Calculated properties

* CoZn (P4/mmm, tetragonal): r2SCAN meta-GGA unsigned quadrupole coupling constant (QCC) of Zn 12.5 MHz, highest-frequency Zn NQR line 3.75 MHz
* B₂Mg₅O₁₀Sn (C2/m, monoclinic): r2SCAN meta-GGA hole effective mass along the a axis 9.8 m0, effective hole mass along the ab-plane normal 40 m0, hole eff. mass (b direction) 42 m0